Calculated properties

Fe2Rh3Ir4 (space group C2/m)
functional: DFT-r2SCAN
highest spin moment in any atom-centred sphere: 3.29 μB

orthorhombic titanium manganese boride Ti3MnB4 (space group Pmmm)
functional: DFT-r2SCAN
highest spin moment in any atom-centred sphere: 0.94 μB